Be4IrAl (F-43m) / GGA-PBEsol / average volume per atom: 9 Å^3/atom
MnNiAl2 (P4/mmm) / GGA-PBEsol / electronic density of states near the Fermi level (within about 0.4 eV): 0.493 states/eV per atom / spin polarisation in the vicinity of the Fermi level: -24.09 % / maximum local spin moment: 2.103 μB / MAE (positive for easy axis): 0.103 meV/atom / magnetocrystalline anisotropy constant K (K > 0 for an easy axis): 1.358 MJ/m³ / orbital moment m_orb of the most strongly magnetic element: 0.025 μB
Zn4Ga2MgAl (C2/m), m/n superlattice, m = 1, n = 1 / GGA-PBEsol / B_0: 71 GPa
HfZrGe2Se8 (I-4) / GGA-PBEsol / electronic density of states near the Fermi level (within about 0.4 eV): 0.283 states/eV per atom
TaTi (P-3m1), 2 + 2 superlattice / r²SCAN / average volume per atom: 18 Å^3/atom
SrInBi2 (P4/mmm) / r²SCAN / E_f: -0.5 eV per atom
CoPdSi2 (Pmn21), 2 + 2 superlattice / AM05 (remark: doubtful: it includes the strain energy of another functional's geometry) / E_f: -0.6 eV per atom
ZrTiTaVN2 (Pma2), m/n superlattice, m = 2, n = 2 / HLE17 / electronic density of states near the Fermi level (within about 0.4 eV): 0.550 states/eV per atom
Ta4ReWCr2 (Pmm2) / DFT-LDA / electronic density of states near the Fermi level (within about 0.4 eV): 0.738 states/eV per atom
ordered TiSe0.5S0.5 (P-6m2), m/n superlattice, m = 1, n = 1 / r²SCAN / average volume per atom: 16 Å^3/atom
Rh3Fe (P63/mmc) / TM / electronic density of states near the Fermi level (within about 0.4 eV): 1.210 states/eV per atom / spin polarisation in the vicinity of the Fermi level: 28.28 % / maximum local spin moment: 2.936 μB
Lu2NiIrAl4 (C2/m), m/n superlattice, m = 2, n = 2 / GGA-PBEsol / average volume per atom: 17 Å^3/atom